Compound  Symmetry  System  Theory  Remark  Electron band mass [mₑ]
Mo2VReS8  Imm2  +2.4% biaxial strain in the (010) plane  r2SCAN+rVV10  doubtful: the gap is so narrow that the bands may be inverted  0.76
C6H4S4  #14  at 1.5 GPa  r2SCAN+D3(BJ)  doubtful  1.17
ordered BaAl0.5Ga0.5SnH  #156  -  GGA-PBEsol  doubtful  0.08
SrTaSbO6  #149  -  LMBJ  -  0.91
WSSe  #187  +1% biaxial strain in the (0001) plane, other dimensions held  rev-vdW-DF2  -  0.44
ordered Zr0.75Ti0.25O2  #121  +1.6% biaxial strain in the (001) plane, other dimensions held  GGA-PBEsol  doubtful  1.44
AlGaS2Se  Cmc21  +1.6% biaxial strain in the (010) plane, other dimensions held  vdW-DF-cx  -  0.43
orthorhombic GeS  -  -  optB88-vdW  doubtful: the differences between the cells may be largely numerical noise or rounding  0.29
In2Al5P3As4  #160  at 4 GPa  GGA-PBEsol  -  0.32
GaB2N2As  #42  -  HSE06  -  0.34
Li2YScTe4  P2/m  -  LMBJ  doubtful  0.48
CS2  #136  at 0.5 GPa  HISS  -  0.90
C20H16Br2  P-1  +1.6% biaxial strain in the (001) plane, other dimensions held  r2SCAN+D3(BJ)  doubtful  1.62
ordered GeSe0.75Te0.25  #6  -  HLE17  -  0.31
CaGa2Te4  #111  -  GGA-PBEsol  -  0.15
Rb2TeO2F4  #87  -  r²SCAN  -  0.90